| Compound | Symmetry | System | Functional | Remark | Result |
|---|---|---|---|---|---|
| gas-phase dissociative ionization e⁻ + Se(NEtMe)2 → Se(NEtMe)⁺ + NEtMe + 2 e⁻ | - | - | B2GP-PLYP-D3(BJ)//ωB97X-D3(BJ) | not checked against measurements | thermodynamic threshold (T = 0 K) 9.26 eV |
| gaseous V(C2H5)Cl3 | - | - | ωB97X-D3(BJ) | - | molecular dipole moment 3.87 D |
| pristine (0001) surface of hexagonal La2O3 | - | ordered monolayer of the alcohol C4H10O (R-OH → RO* + H*, R = butyl, H* on a surface anion), 2.99 molecules per nm², 2 per cell | rev-vdW-DF2 | this kind of calculation missed its lab check; includes a rearrangement of the surface | molecular layer thickness, taken as the vertical distance from the uncoated surface's top atom to the layer's top atom, H not counted 3.7 Å |
| 2H-AlN | - | Os_{Al} defect, net spin 2 μB at charge -1 and 3 μB at charge -2 | HSE06 hybrid DFT | - | (-/2-) defect level above the top of the valence band 4.54 eV; (-/2-) defect level below the bottom of the conduction band 1.06 eV |
| SiH2I2 adsorbed on Si-terminated Mo3Si(110) precovered with 5.9 I per nm² | - | 1.35 nm² cell | rev-vdW-DF2 | - | adsorbate net charge from Bader charge analysis 0.01 e; Δφ on adsorption -0.04 eV; largest harmonic frequency of the adsorbed species 2192 1/cm |
| 8-formula-unit SrZrO3 perovskite supercell with 4 Hf substituted for Zr | - | one quasi-random cell, stress-free, space group P-1, pseudocubic axes a ≤ b ≤ c, single domain at 0 K and fixed strain | r2SCAN+rVV10 with PBEsol's Born charges and ε∞ | this method missed its lab check | directionally averaged static relative permittivity ε_r 30.7; static relative permittivity along the a axis 31.8; static permittivity in the b direction 30.1; c-axis static κ 30.1 |
| wurtzite GaN | P63mc | Mo on Ga's site, charge +1, spin 1, about C3v symmetry, nucleus: N with 4 Ga at 1.94 to 1.95 Å, 4.98 Å from the atom with the most spin, mean of 3 alike | r2SCAN on HSE06 geometries | in a test radical the isotropic part was over 25% off the all-electron value | ¹⁴N isotropic hyperfine coupling constant 0.89 MHz; nitrogen-14 anisotropic hyperfine parameter (A∥ − a)/2 0.13 MHz |
| amorphous phase of In-Ga-Zn-O with 2:1:3 cation stoichiometry | - | O atom (bonded to 4 In; 2.90 Å from the defect) at interstitial H (charge -1; as H on metal; nearest metals Zn at 1.7 Å, In at 1.8 Å, Zn at 2.7 Å, Zn at 2.8 Å and Zn at 3.0 Å) | r2SCAN meta-GGA | not checked against measurements; a learned potential made the glass; usually not the lowest form at this charge; includes a lasting rearrangement of the glass; without the cell's charged background, about 0.2 eV higher per unit of positive charge; with the core hole its sign may differ | O 1s binding energy shift in the initial-state approximation, relative to the O mean in the pristine film -0.25 eV; initial-state O 1s core-level binding energy shift relative to the same atom in the defect-free structure 0.13 eV |
| bare W(110) surface | - | ordered monolayer of the phosphonic acid C7H9O3P (R-PO(OH)2 → RPO3H* + ½ H2, R = benzyl), 4.04 molecules per nm², 2 per cell | rev-vdW-DF2 | this kind of calculation missed its lab check | molecular layer thickness, taken as the vertical distance from the uncoated surface's top atom to the layer's top atom, H not counted 7.5 Å |
| tetragonal Hf0.25Zr0.75O2:Ti (P42/nmc, Ti at 6.25% of cations) | - | stress-free, one quasi-random Zr23Hf7Ti2O64 cell | HSE06 hybrid DFT | the same calculation in r2SCAN+rVV10 missed its lab check; the cell is held, and may deform if free | mean static dielectric constant at fixed strain 58.9; minimum principal value of the static relative permittivity tensor at fixed strain 18.8; middle eigenvalue of the static dielectric tensor at fixed strain 67.9; ε_max^S (static, largest principal value) 90.0 |
| Ge(100)-(2×1), with one H on each dimer atom | - | surface Ge atom (bonded to 3 Ge, and to Si of the adsorbate; 0.1 Å above the adsorbate-free surface's top heavy atom) beside the adsorbed product of the step Ge-H* + SiH(NMe2)3 → Ge-SiH(NMe2)2* + HNMe2, coverage 0.78 per nm² | r2SCAN on r2SCAN+rVV10 geometries | the product may have lower forms | Bader effective charge of germanium in the ground state -0.18 e; final-state Bader charge of Ge, including the core-hole charge -0.64 e |
| alpha-cristobalite SiO2 (101) surface carrying 4.9 × 10¹⁴ single silanols/cm² | - | band of the O-H stretch of hydrogen-bonded OH bonded to Si (the higher in wavenumber of 2 such; one mode per cell) at the reacting site after the step Hf-O-H* + InMe3 → Hf-O-InMe2* + CH4 (earlier: HfCl4 binds at O-H and loses Cl as HCl, then H2O replaces the grafted group's Cl with OH, releasing HCl (three times)), 1.6 nm² cell | DFT (PBEsol) | such values missed their lab check in r2SCAN+rVV10; noisy force constants; the product may have lower forms | harmonic normal-mode frequency 3105 1/cm |
| H interstitial in amorphous In-Hf-Zn-O (In:Hf:Zn = 3:1:2) | - | 145-atom sample no. 1, Fermi level at the conduction band minimum, against ½H2 | DD-PBE0 | a learned potential made the glass; the activation energy is too high, to judge by measurements on In-Ga-Zn oxides | E_f + E_m (lowest formation energy, long-range migration barrier), q = +1 0.69 eV |
| 2H-MoTe2 | P63/mmc | interstitial H | HSE06 hybrid DFT | - | emission FWHM at 300 K for hole capture in charge state 0 0.34 eV |
| *CH3CH(CH3)OH → *CH3CH(CH2)OH + *H on Ru(0001) predosed with fluorine to 11.8 atoms nm⁻² | - | 1.02 nm² cell | rev-vdW-DF2 | this method missed its lab check on clean surfaces' barriers; the barrier may be too high, as the path starts above the reactants' lowest state; any barrier to entering the layer is left out | transition-state energy referenced to the vapour-phase reactant -0.11 eV |
| amorphous GaZnO_x (Ga/Zn = 1/5) | - | Zn atom (bonded to 4 O at 1.91 to 2.40 Å), defect-free, quenched sample 5 | HSE06 on r2SCAN geometries | such values missed their lab check; a learned potential made the glass | QCC C_Q for Zn-67 44.6 MHz |
| single Cr adatom on a freestanding 1T-SnS2 monolayer | - | - | dielectric-dependent range-separated hybrid r2SCAN | the adatom has sunk in, nearly as a split interstitial; such values missed their lab check | (+/0) defect level above the top of the valence band 1.88 eV; (+/0) defect level below the bottom of the conduction band 1.71 eV; (+1/0) transition level referenced to vacuum -6.15 eV |
| TaN (tantalum nitride) | P-62m, No. 189 | solute Au atoms, rich limits set by the pure elements or spontaneous vacancies, ignoring other compounds | r2SCAN meta-GGA | not checked against measurements; may not be converged with the cell's size; this route is in doubt | equilibrium activation energy for diffusion by the interstitial mechanism, relative to its most stable site (Ta-rich limit) 7.76 eV; equilibrium activation energy for diffusion by the interstitial mechanism, relative to its most stable site (N-rich limit) 10.46 eV |
| NiSi (nickel silicide) | Pnma, No. 62 | Rh randomly substituted for Ni, 3.1 per 100 lattice sites, or 6% of the Ni sites | DFT (PBEsol) | - | typical nearest-neighbor distance d(Rh–Rh) 4.14 Å; typical distance d(Rh–Ni) to the closest Ni atom 2.69 Å; typical distance d(Rh–Si) to the closest Si atom 2.32 Å; typical nearest-neighbor distance d(Ni–Ni) 2.66 Å; typical distance d(Ni–Si) to the closest Si atom 2.27 Å; typical nearest-neighbor distance d(Si–Si) 2.64 Å |
| near-interface Al_Zr in an a-ZrO2/a-Al2O3 stack | - | 4.7 Å into the amorphous ZrO2 from interface 1, at a site bonded to 6 O | TASK | one site in one model; a metastable level in HSE06; the glass itself may hold the carrier; the same calculation in HSE06 missed its lab check | (0/-1) charge transition level above the VBM of amorphous ZrO2 0.11 eV |
| the aqueous cleavage of the Si-O bond of Si(CH3)(OH)2-OSiH3 (a cluster model of a low-k organosilicate) by OH⁻ | - | 1 further explicit water, etchant at 1 mol/L, associative path | LC-ωPBE-D3(BJ)/SMD//B3LYP-D4 | this method missed its lab check; with so few waters the barrier may be far off | ΔG‡ at 25 °C (maximum rise in G from the reactants or any prior minimum) 55.7 kJ/mol; log10 of the per-bond transition state theory rate in s⁻¹ at 25 °C in 1 M etchant 3.0 |
| aqueous-phase process [Y(C6H5O2)(H2O)6]²⁺ + H2O → [Y(C6H4O2)(H2O)7]⁺ + H⁺ | - | ligand, in any protonation state: catecholate | ωB97M-V/SMD//B3LYP-D4 with no outer waters and a literature proton hydration energy | this method missed its lab check; the method's mean absolute error on like measurements is 4.1 log units | negative base-10 logarithm of the acid dissociation constant at 25 °C 7.1; standard reaction free energy ΔG° at 25 °C 40.3 kJ/mol |
| Ag on W's site in amorphous W64B20N16 | - | mean over sites | PBEsol on r2SCAN geometries | not checked against measurements; a learned potential made the glass | formation energy of the substitutional atom, bulk Ag and W references 2.05 eV |
| sapphire (Al2O3) | - | Si_{Al}–Hf_{Al}, charge 0, atom: Hf with 6 O at 2.02 to 2.17 Å and 1 Si at 2.52 Å, part of the defect | r2SCAN ΔSCF | such values missed their lab check, which had only other elements; the frozen core may make Hf's shifts 10 to 20% too large | Hf 4f XPS chemical shift vs. Hf on the Al site (q = +1) -2.29 eV; initial-state contribution to the Hf 4f core-level shift relative to substitutional Hf on the Al site in charge state +1 -2.00 eV; final-state relaxation contribution to the Hf 4f BE shift (reference: Hf on the Al sublattice at charge +1) -0.29 eV |